GeS (R3m, no. 160), -4.5% biaxial strain in the (0001) plane, other dimensions held by RPBE (remark: doubtful: it relaxed to a cell whose proportions differ from the given one's by over 8%; without LO-TO splitting) → highest zone-center phonon 239 cm⁻¹
O₈RhSbSr₄ (C2/m, no. 12), +0.75% uniaxial strain along [010] by DFT (PBEsol) → volume 14.2 Å³ per atom
CuZnS2 (P-4m2) by r2SCAN meta-GGA → formation energy -0.59 eV per atom
NbTa (Cmmm, no. 65), on the lattice of TaMo by WC → density of states within about 0.2 eV of the Fermi level 1.286 states/eV per atom, mean Fermi velocity 5.725 10⁵ m/s